Calculated properties

[a mean-field microkinetic model on rev-vdW-DF2 (worse than guessing on published processes)] thermal-mode ALD Ir on Ir(100) (precursor: Ir(CH2CHCH2)3, co-reactant: H2), doses: 10 Pa for 2 s then 100 Pa for 10 s, with 5 s purges (remark: this model missed its lab check; the model has no sink for the precursor's carbon, so any that stays limits growth; no growth of Ir; that may be false, as this functional puts deposition too far uphill): net areal density of Ir atoms added per cycle at 200 °C = 0.061 atoms/nm²